DFT results

- PtVTe4 (space group P2/m): r2SCAN+rVV10 Te 5p orbital occupancy per atom 4.2, EF-referenced center of mass of the occupied Te 5p partial DOS -2.96 eV
- AgCd2(PO4)2 (space group P-1): DFT-r2SCAN Ag 4d orbital occupancy per atom 9.4, occupied Ag 4d band center relative to the valence band maximum -3.15 eV, Cd 4d orbital occupancy per atom 9.9, occupied Cd 4d band center relative to the valence band maximum -6.77 eV, P 3p orbital occupancy per atom 1.0, occupied P 3p band center relative to the valence band maximum -5.59 eV
- BaRuGe3 (space group I4mm): DFT-r2SCAN Ge 4p orbital occupancy per atom 2.8, EF-referenced center of mass of the occupied Ge 4p partial DOS -2.67 eV
- Co2PdZn8 (space group Immm): DFT-r2SCAN Co 3d orbital occupancy per atom 8.1, EF-referenced center of mass of the occupied Co 3d partial DOS -2.09 eV, Pd 4d orbital occupancy per atom 9.6, EF-referenced center of mass of the occupied Pd 4d partial DOS -3.66 eV, Zn 3d orbital occupancy per atom 10, EF-referenced center of mass of the occupied Zn 3d partial DOS -7.65 eV
- Bi2Se2IBr (space group P3m1): r2SCAN+rVV10 Bi 6s orbital occupancy per atom 2.0, occupied Bi 6s band center relative to the valence band maximum -10.10 eV, Bi 6p orbital occupancy per atom 2.3, Se 4p orbital occupancy per atom 4.5, occupied Se 4p band center relative to the valence band maximum -1.98 eV, I 5p orbital occupancy per atom 5.3
- Ca2YPt9 (space group R-3m): DFT-r2SCAN Y 4d orbital occupancy per atom 1.8, EF-referenced center of mass of the occupied Y 4d partial DOS -3.29 eV, Pt 5d orbital occupancy per atom 9.1, EF-referenced center of mass of the occupied Pt 5d partial DOS -3.42 eV
- Sc6Ge2As3Te (space group C2/m): DFT-r2SCAN Te 5p orbital occupancy per atom 4.6, EF-referenced center of mass of the occupied Te 5p partial DOS -3.67 eV
- Ni2RhGa3 (space group P4/mmm): DFT-r2SCAN Ni 3d orbital occupancy per atom 8.9, EF-referenced center of mass of the occupied Ni 3d partial DOS -2.20 eV, Rh 4d orbital occupancy per atom 8.4, EF-referenced center of mass of the occupied Rh 4d partial DOS -3.15 eV, Ga 4s orbital occupancy per atom 1.0, EF-referenced center of mass of the occupied Ga 4s partial DOS -8.02 eV
- C11H6O4 (space group P-1): r2SCAN+rVV10 C 2p orbital occupancy per atom 2.6, occupied C 2p band center relative to the valence band maximum -5.19 eV, H 1s orbital occupancy per atom 0.7, occupied H 1s band center relative to the valence band maximum -5.58 eV, O 2p orbital occupancy per atom 4.5, occupied O 2p band center relative to the valence band maximum -4.20 eV
- La10Ga3Ge3 (space group P-62m): DFT-r2SCAN Ga 4p orbital occupancy per atom 2.2, EF-referenced center of mass of the occupied Ga 4p partial DOS -1.01 eV, Ge 4s orbital occupancy per atom 1.4, EF-referenced center of mass of the occupied Ge 4s partial DOS -7.84 eV, Ge 4p orbital occupancy per atom 3.0, EF-referenced center of mass of the occupied Ge 4p partial DOS -1.69 eV
- Pd5CuIn2 (space group Pbam): DFT-r2SCAN Pd 4d orbital occupancy per atom 9.4, EF-referenced center of mass of the occupied Pd 4d partial DOS -2.64 eV, Cu 3d orbital occupancy per atom 9.8, EF-referenced center of mass of the occupied Cu 3d partial DOS -2.12 eV, In 5s orbital occupancy per atom 1.1, EF-referenced center of mass of the occupied In 5s partial DOS -6.06 eV
- Mg5PdAu4 (space group P4/mmm): DFT-r2SCAN Pd 4d orbital occupancy per atom 9.7, EF-referenced center of mass of the occupied Pd 4d partial DOS -3.10 eV, Au 5d orbital occupancy per atom 9.8, EF-referenced center of mass of the occupied Au 5d partial DOS -5.09 eV
- TlMoF6 (space group C2/m): r2SCAN+U F 2p orbital occupancy per atom 5.5, occupied F 2p band center relative to the valence band maximum -4.41 eV
- MnSb2N4H8S4 (space group C2/c): r2SCAN+rVV10 N 2p orbital occupancy per atom 3.8, occupied N 2p band center relative to the valence band maximum -6.83 eV, H 1s orbital occupancy per atom 0.4, occupied H 1s band center relative to the valence band maximum -8.03 eV, S 3p orbital occupancy per atom 4.7, occupied S 3p band center relative to the valence band maximum -2.60 eV
- Ti2MnAg (space group P4/mmm): DFT-r2SCAN Ti 3d orbital occupancy per atom 2.9, EF-referenced center of mass of the occupied Ti 3d partial DOS -1.92 eV, Mn 3d orbital occupancy per atom 6.0, EF-referenced center of mass of the occupied Mn 3d partial DOS -1.84 eV, Ag 4d orbital occupancy per atom 9.8, EF-referenced center of mass of the occupied Ag 4d partial DOS -5.42 eV
- Y8Ga3Te4Se (space group R-3m): r2SCAN+rVV10 Te 5s orbital occupancy per atom 1.6, EF-referenced center of mass of the occupied Te 5s partial DOS -12.14 eV, Te 5p orbital occupancy per atom 4.5, EF-referenced center of mass of the occupied Te 5p partial DOS -3.76 eV, Se 4p orbital occupancy per atom 4.6, EF-referenced center of mass of the occupied Se 4p partial DOS -4.49 eV
- C7H13NO2S2 (space group P21): r2SCAN+rVV10 C 2p orbital occupancy per atom 2.8, occupied C 2p band center relative to the valence band maximum -5.53 eV, H 1s orbital occupancy per atom 0.7, occupied H 1s band center relative to the valence band maximum -5.67 eV, O 2p orbital occupancy per atom 4.7, occupied O 2p band center relative to the valence band maximum -4.25 eV
- Li2MgSnCl6 (space group R3): DFT-r2SCAN Sn 5s orbital occupancy per atom 2.0, occupied Sn 5s band center relative to the valence band maximum -4.32 eV, Sn 5p orbital occupancy per atom 1.3, Cl 3p orbital occupancy per atom 5.7, occupied Cl 3p band center relative to the valence band maximum -2.48 eV
- Hf2Rh2Cu2InAl (space group P-4m2): DFT-r2SCAN Hf 5d orbital occupancy per atom 3.0, EF-referenced center of mass of the occupied Hf 5d partial DOS -2.81 eV, Rh 4d orbital occupancy per atom 8.4, EF-referenced center of mass of the occupied Rh 4d partial DOS -2.84 eV, Cu 3d orbital occupancy per atom 9.7, EF-referenced center of mass of the occupied Cu 3d partial DOS -3.55 eV
- NdTm3S6 (space group P21/m): DFT-r2SCAN Nd 5d orbital occupancy per atom 1.8, Tm 5d orbital occupancy per atom 1.8, S 3p orbital occupancy per atom 4.7, occupied S 3p band center relative to the valence band maximum -2.25 eV
- FrIn3 (space group I-4m2): DFT-r2SCAN In 5s orbital occupancy per atom 1.2, occupied In 5s band center relative to the valence band maximum -5.42 eV, In 5p orbital occupancy per atom 2.1, occupied In 5p band center relative to the valence band maximum -2.61 eV
- TiVMo2 (space group P4/mmm): DFT-r2SCAN Ti 3d orbital occupancy per atom 2.8, EF-referenced center of mass of the occupied Ti 3d partial DOS -1.44 eV, V 3d orbital occupancy per atom 3.9, EF-referenced center of mass of the occupied V 3d partial DOS -1.55 eV, Mo 4d orbital occupancy per atom 5.4, EF-referenced center of mass of the occupied Mo 4d partial DOS -1.92 eV
- AlPaVO6 (space group P312): DFT-r2SCAN Al 3p orbital occupancy per atom 0.6, occupied Al 3p band center relative to the valence band maximum -5.64 eV, Pa 6d orbital occupancy per atom 1.5, occupied Pa 6d band center relative to the valence band maximum -5.20 eV, Pa 5f orbital occupancy per atom 1.4, occupied Pa 5f band center relative to the valence band maximum -3.70 eV
- RhPdPt (space group Pmmn): DFT-r2SCAN Rh 4d orbital occupancy per atom 8.1, EF-referenced center of mass of the occupied Rh 4d partial DOS -2.94 eV, Pd 4d orbital occupancy per atom 9.2, EF-referenced center of mass of the occupied Pd 4d partial DOS -2.80 eV, Pt 5d orbital occupancy per atom 8.9, EF-referenced center of mass of the occupied Pt 5d partial DOS -3.51 eV